Calculated properties

NaLiLaYTe4 (space group P2/m) / r2SCAN / mean separation ⟨d⟩ between lithium and its 6 closest neighbors 3.117 Å / mean separation ⟨d⟩ between sodium and its 6 closest neighbors 3.242 Å
Li2LaScTe4 (space group P2/m) / r2SCAN / mean separation ⟨d⟩ between lithium and its 6 closest neighbors 3.078 Å